First-principles data

Task: estimate the optB88-vdW//rev-vdW-DF2 result for HN(CH<sub>3</sub>)<sub>2</sub>(a) → N(CH<sub>3</sub>)<sub>2</sub>(a) + H(a) on the Mo(111) facet (remark: the same calculation in rev-vdW-DF2 missed its lab check).
Answer: forward barrier E<sub>a</sub>,fwd, referenced to the adsorbed reactant 0.79 eV and apparent activation barrier, referenced to the gas-phase reactant -0.57 eV

Q: What does RPBE//rev-vdW-DF2 give for the surface reaction SiHOH_ads → OH_ads + SiH_ads over Ru(10-11)?
A: The forward barrier E<sub>a</sub>,fwd, referenced to the adsorbed reactant is 0.91 eV.

Task: estimate the rev-vdW-DF2 result for the reaction Ti(NH)F2* → TiNF2* + H* on N/Ti-terminated TiN(100) (remark: this method missed its lab check).
Answer: forward barrier E<sub>a</sub>,fwd, referenced to the adsorbed reactant 1.19 eV

Q: What does rev-vdW-DF2 give for CHCHCHCHC(a) → CHCCHCHC(a) + H(a) on the W(110) facet (remark: this method missed its lab check)?
A: The forward barrier E<sub>a</sub>,fwd, referenced to the adsorbed reactant is 0.30 eV.

Task: estimate the optB88-vdW//rev-vdW-DF2 result for the elementary step CH<sub>3</sub>C(CH<sub>2</sub>)(CH<sub>3</sub>)N* → CH<sub>3</sub>C(CH<sub>2</sub>)CH<sub>3</sub>* + N* over Mo/N-terminated β-Mo<sub>2</sub>N(001) (remark: the same calculation in rev-vdW-DF2 missed its lab check).
Answer: forward barrier E<sub>a</sub>,fwd, referenced to the adsorbed reactant 0.78 eV

Q: What does RPBE//rev-vdW-DF2 give for the reaction CCCC* → 2 C2* on Al-terminated θ-CuAl2(001) (remark: the surface itself rearranges)?
A: The forward barrier E<sub>a</sub>,fwd, referenced to the adsorbed reactant is 1.33 eV.

Task: estimate the optB88-vdW//rev-vdW-DF2 result for the reaction Ta(CH3)F4* → TaF4* + CH3* on Al-terminated Al3Ta(110) (remark: the same calculation in rev-vdW-DF2 missed its lab check).
Answer: forward barrier E<sub>a</sub>,fwd, referenced to the adsorbed reactant 0.28 eV

Q: What does optB88-vdW//rev-vdW-DF2 give for the reaction Ru(Me-amd)2(CO)* → Ru(Me-amd)(CO)* + Me-amd* on Al-terminated RuAl(100) (Me-amd: N,N'-dimethylacetamidinate) (remark: the same calculation in rev-vdW-DF2 missed its lab check; the barrier may be too low, as DFT didn't follow the whole path)?
A: The forward barrier E<sub>a</sub>,fwd, referenced to the adsorbed reactant is 0.35 eV.

Task: estimate the optB88-vdW//rev-vdW-DF2 result for the reaction cyclo[CCCH2CH2CCCH2CH]* → cyclo[CCCH2CHCCCHCH2]* + H* on Rh(211) (remark: the same calculation in rev-vdW-DF2 missed its lab check).
Answer: forward barrier E<sub>a</sub>,fwd, referenced to the adsorbed reactant 0.76 eV

Task: estimate the RPBE//rev-vdW-DF2 result for the fragmentation of adsorbed SiH<sub>3</sub>SiH<sub>2</sub>SiH<sub>2</sub> into SiH<sub>2</sub>SiH<sub>2</sub> and SiH<sub>3</sub> adspecies on Si-terminated TiSi<sub>2</sub>(111), Strukturbericht C54.
Answer: forward barrier E<sub>a</sub>,fwd, referenced to the adsorbed reactant 0.35 eV

Task: estimate the rev-vdW-DF2 result for the reaction CH3NC(CH3)NCH2* → CH3NC(CH3)NCH* + H* on Ir(111) (remark: this method missed its lab check).
Answer: forward barrier E<sub>a</sub>,fwd, referenced to the adsorbed reactant 0.79 eV and apparent activation barrier, referenced to the gas-phase reactant -2.53 eV

Q: What does rev-vdW-DF2 give for the reaction SiCl2* → SiCl* + Cl* on Si-terminated TiSi(210) (axes b < c < a) (remark: this method missed its lab check)?
A: The forward barrier E<sub>a</sub>,fwd, referenced to the adsorbed reactant is 0.14 eV and the apparent activation barrier, referenced to the gas-phase reactant is -2.33 eV.

Q: What does optB88-vdW//rev-vdW-DF2 give for surface decomposition of CH<sub>3</sub>CHCHN(CH<sub>2</sub>)CH<sub>2</sub>* to CH<sub>2</sub>CHCHN(CH<sub>2</sub>)CH<sub>2</sub>* + H* on the Si termination of NiSi<sub>2</sub>(111) (remark: the same calculation in rev-vdW-DF2 missed its lab check)?
A: The forward barrier E<sub>a</sub>,fwd, referenced to the adsorbed reactant is 1.20 eV.

Q: What does optB88-vdW//rev-vdW-DF2 give for cyclo[CH<sub>2</sub>CH<sub>2</sub>CH<sub>2</sub>CH<sub>2</sub>CH]* dissociation to cyclo[CH<sub>2</sub>CH<sub>2</sub>CH<sub>2</sub>CHCH]* + H* over the Sc/Si-terminated (010) surface of ScSi (indexed with c < a < b) (remark: the same calculation in rev-vdW-DF2 missed its lab check; the program warned about an electronic state)?
A: The forward barrier E<sub>a</sub>,fwd, referenced to the adsorbed reactant is 0.71 eV.

Task: estimate the RPBE//rev-vdW-DF2 result for surface decomposition of AlH(CH<sub>3</sub>)<sub>2</sub>I* to AlH(CH<sub>3</sub>)<sub>2</sub>* + I* on the Al termination of Al<sub>3</sub>Ti(110) (remark: a bond is so stretched that an adsorbate may be little more than its pieces; the path may not begin at the reactant's pose).
Answer: forward barrier E<sub>a</sub>,fwd, referenced to the adsorbed reactant 0.14 eV

Task: estimate the rev-vdW-DF2 result for the bond-breaking step that turns adsorbed CH<sub>3</sub>CH(CH<sub>3</sub>)NCHCH<sub>3</sub> into adsorbed CH<sub>3</sub>CH(CH<sub>3</sub>)NCCH<sub>3</sub> plus hydrogen adatom on Al/Ni-terminated NiAl(110) (remark: this method missed its lab check).
Answer: forward barrier E<sub>a</sub>,fwd, referenced to the adsorbed reactant 0.57 eV and apparent activation barrier, referenced to the gas-phase reactant -0.43 eV

Task: estimate the optB88-vdW//rev-vdW-DF2 result for the decomposition of adsorbed SiN(C(CH<sub>3</sub>)(NCH<sub>3</sub>))(CH<sub>3</sub>) to adsorbed Me-amd and an adsorbed silicon atom on Cu(111) (Me-amd: N,N'-dimethylacetamidinate) (remark: the same calculation in rev-vdW-DF2 missed its lab check).
Answer: forward barrier E<sub>a</sub>,fwd, referenced to the adsorbed reactant 0.58 eV

Q: What does r2SCAN+rVV10//rev-vdW-DF2 give for the surface reaction SiH<sub>3</sub>N(C(CH<sub>3</sub>)(NCH<sub>3</sub>))(CH<sub>3</sub>)(ads) → Me-amd(ads) + SiH<sub>3</sub>(ads) on RhSi(011) (MnP structure, Si termination, b < a < c) (Me-amd: N,N'-dimethylacetamidinate) (remark: the same calculation in rev-vdW-DF2 missed its lab check; a lower path, on which other bonds change too, may exist; it probably has a faster way to split; only an estimate, as no saddle converged)?
A: The forward barrier E<sub>a</sub>,fwd, referenced to the adsorbed reactant is 0.62 eV and the apparent activation barrier, referenced to the gas-phase reactant is -1.25 eV.

Task: estimate the rev-vdW-DF2 result for the reaction SiCl2I* → SiClI* + Cl* on Co/Si-terminated CoSi(100) (remark: this method missed its lab check).
Answer: forward barrier E<sub>a</sub>,fwd, referenced to the adsorbed reactant 0.20 eV

Task: estimate the optB88-vdW//rev-vdW-DF2 result for cyclo[C(CH<sub>2</sub>CH<sub>3</sub>)(SiH<sub>3</sub>)CHCHCHCH]* → EtCp* + SiH<sub>3</sub>* on Si-terminated CoSi<sub>2</sub>(111) (remark: the same calculation in rev-vdW-DF2 missed its lab check).
Answer: forward barrier E<sub>a</sub>,fwd, referenced to the adsorbed reactant 0.83 eV and apparent activation barrier, referenced to the gas-phase reactant 0.11 eV

Q: What does rev-vdW-DF2 give for Rh(CH<sub>2</sub>CHCH<sub>2</sub>)* → Rh* + CH<sub>2</sub>CHCH<sub>2</sub>* on the Al/Rh-terminated (110) surface of RhAl (remark: this method missed its lab check; DFT didn't follow the whole path)?
A: The forward barrier E<sub>a</sub>,fwd, referenced to the adsorbed reactant is 1.02 eV.

Task: estimate the optB88-vdW//rev-vdW-DF2 result for Al(CH<sub>3</sub>CH(CH<sub>3</sub>)O)I2* → Al(CH<sub>3</sub>CH(CH<sub>3</sub>)O)I* + I* on the Al-terminated γ-TiAl(110) surface (remark: the same calculation in rev-vdW-DF2 missed its lab check; the top lies below the separated reactants or products).
Answer: forward barrier E<sub>a</sub>,fwd, referenced to the adsorbed reactant 0.10 eV and apparent activation barrier, referenced to the gas-phase reactant -2.78 eV

Task: estimate the r2SCAN+rVV10//rev-vdW-DF2 result for the reaction Ni(tmeda)* → Ni(CH3N(CH3)CH2CHN(CH3)CH3)* + H* on Ni-terminated δ-Ni2Si(100) (axes b < a < c) (tmeda: tetramethylethylenediamine) (remark: the same calculation in rev-vdW-DF2 missed its lab check; the barrier may be too low, as DFT didn't follow the whole path).
Answer: forward barrier E<sub>a</sub>,fwd, referenced to the adsorbed reactant 1.13 eV

Task: estimate the RPBE//rev-vdW-DF2 result for the reaction Ni(acac)* → Ni* + acac* on Ni(111) (acac: acetylacetonate).
Answer: forward barrier E<sub>a</sub>,fwd, referenced to the adsorbed reactant 1.74 eV